Computed values

DFT-r2SCAN run on SrLa3SbSe4 (space group Pnma) finished: formation energy from the elements = -2.06 eV/atom
DFT-r2SCAN run on HfFeRh2 (space group Fm-3m) finished: spin-spiral energy gain over the lowest collinear state = 0.0 meV per magnetic atom, spin-spiral rotation angle per unit length = 0 ° per nm, spin-spiral turn angle between the closest neighbors that turn, measured from collinear alignment = 0.00 degrees, fractional lowering of the spin-twist energy by competing exchange = 25 %
a learned potential, on a structure that the potential relaxed and DFT didn't run on CaFeAl₂ (space group #63) finished: MLIP-relaxed volume (no DFT relaxation) = 19.32 Å³/atom, formation energy from a machine-learning potential on its own relaxed structure without DFT relaxation = -0.115 eV/atom, machine-learned force field energy above the hull of competing phases (MLFF-optimised geometry, not optimised by DFT) = 147 meV per atom
r2SCAN+rVV10 run on MgZnSb2 (space group P4/nmm) finished: volumetric mass density = 4.29 g/cc, signed distance to the hull of all other phases (positive above) = 187 meV per atom, atomization energy per atom = 2.32 eV/atom, N(EF) = 0.14 per eV per atom
DFT-PBEsol run on Sc₁₆IrZnGa₆Al₈ (space group #225) finished: formation energy from the elements = -0.55 eV/atom
DFT-r2SCAN run on Be₄BP (space group #141) finished: volumetric mass density = 2.24 g/cc, signed distance to the hull of all other phases (positive above) = 38 meV per atom, atomization energy per atom = 4.27 eV/atom
DFT-r2SCAN run on Na₃Os₅Pb₂ (space group #14) finished: volumetric mass density = 10.66 g/cc, signed distance to the hull of all other phases (positive above) = 100 meV per atom, atomization energy per atom = 4.98 eV/atom, N(EF) = 0.50 per eV per atom
DFT-HSE06 run on Ni₂PdF₆ (space group #136) finished: calculated min. direct gap = 3.95 eV, volumetric mass density = 5.11 g/cc, signed distance to the hull of all other phases (positive above) = 12 meV per atom
DFT-r2SCAN run on BaFeZnP₂ (space group #129) finished: modulus of rigidity (G) = 40 GPa, tensile modulus = 99 GPa
r2SCAN, harmonic run on Mo₂B₂O₉ (space group #14) finished: r2SCAN frequency of the lowest optical mode at Γ (negative values denote imaginary frequencies) = 28 1/cm, r2SCAN frequency of the highest-lying Γ phonon before the LO-TO correction = 1483 1/cm, lowest cell-doubling phonon frequency (r2SCAN, negative if imaginary) = -32 1/cm, r2SCAN imaginary soft-mode frequency (most negative value, 0 if none) = -32 1/cm, highest phonon frequency calculated with r2SCAN = 1501 1/cm
DFT-r2SCAN run on Co₂Zr₂TaN₅ (space group #11) finished: net spin moment = 0.00 Bohr magnetons per atom
r2SCAN+rVV10 run on GaGeSb (space group #51) finished: volume = 26.8 Å³/atom
DFT-r2SCAN run on In₂IrO₅ (space group #14) finished: formation energy from the elements = -1.38 eV/atom
DFT-r2SCAN run on Ca2RhO5 (space group Pna21), (110) surface finished: surface energy σ = 0.75 J/m^2
PBEsol+DMFT at 600 K with a fixed double counting run on Co₂BeB (space group #187), double counting: fixed, bands: pbesol, kelvin: 600 finished: proportion of states on the magnetic ions at the poorer edge of the DMFT band gap, defined as 0 if the gap is absent or set by a broad band = 0.00 %
DFT-r2SCAN run on ZrTi₂Si (space group #86) finished: maximum magnetic moment on an individual atom = 0.43 μB, magnetisation μ0M = 0.00 T, spin polarization ratio at the Fermi energy (absolute value) = 0.00 %, ferromagnetic stabilization energy relative to the lowest competing magnetic order = -6 meV per magnetic atom
r2SCAN+rVV10 run on Ru₂P₂S (space group #14) finished: calculated band-gap energy = 0.20 eV
r2SCAN+U run on NaCuNi3O8 (space group P63/mmc) finished: volumetric mass density = 4.18 g/cc, signed distance to the hull of all other phases (positive above) = 53 meV per atom
DFT-HSE06 run on Cd3In4Se9 (space group C2) finished: calculated band-gap energy = 1.67 eV
DFT-r2SCAN run on Sc₃Ni₄Pd₈In (space group #139) finished: volumetric mass density = 9.41 g/cc, signed distance to the hull of all other phases (positive above) = 71 meV per atom, atomization energy per atom = 4.70 eV/atom, N(EF) = 0.68 per eV per atom
DFT-r2SCAN run on BaHfSnTe5 (space group Pc) finished: volumetric mass density = 6.02 g/cc, signed distance to the hull of all other phases (positive above) = 65 meV per atom, atomization energy per atom = 3.80 eV/atom
DFT-PBEsol run on VWSi₂ (space group #6) finished: volumetric mass density = 8.95 g/cc, N(EF) = 0.62 per eV per atom
DFT-r2SCAN run on MnGaSi (space group Fdd2) finished: formation energy from the elements = -0.08 eV/atom
r2SCAN+rVV10 run on TlHg₃O₂F₃ (space group #186) finished: net spin moment = 0.00 Bohr magnetons per atom
DFT-HSE06 run on K3AsS4 (space group Pnma) finished: calculated min. direct gap = 3.33 eV, volumetric mass density = 2.27 g/cc, signed distance to the hull of all other phases (positive above) = -52 meV per atom
DFT-r2SCAN run on Nb₃Al₃C (space group #227) finished: modulus of rigidity (G) = 120 GPa, tensile modulus = 296 GPa
DFT-r2SCAN run on L10 MnGa (space group P4/mmm) finished: maximum magnetic moment on an individual atom = 3.44 μB, magnetisation μ0M = 0.00 T, spin polarization ratio at the Fermi energy (absolute value) = 0.00 %, ferromagnetic stabilization energy relative to the lowest competing magnetic order = -73 meV per magnetic atom [lab value: MnGa (L1_0, P4/mmm): saturation magnetisation 0.78 T]
DFT-r2SCAN run on CoPd₃Se₄ (space group #84) finished: net spin moment = 0.00 Bohr magnetons per atom
DFT-HSE06 run on LiCaSeI (space group P63mc) finished: calculated min. direct gap = 4.53 eV, calculated Eg^SOC = 4.00 eV
DFT-r2SCAN run on CaZnUO₅ (space group #12) finished: volumetric mass density = 5.97 g/cc, signed distance to the hull of all other phases (positive above) = 109 meV per atom, atomization energy per atom = 5.81 eV/atom
r2SCAN+rVV10 run on quartz-type AlAsO₄ finished: volumetric mass density = 3.45 g/cc, signed distance to the hull of all other phases (positive above) = 35 meV per atom, atomization energy per atom = 5.24 eV/atom [lab value: density 3.25 g/cm³]
DFT-r2SCAN run on LaCu₂Au₄ (space group #15) finished: volume = 18.4 Å³/atom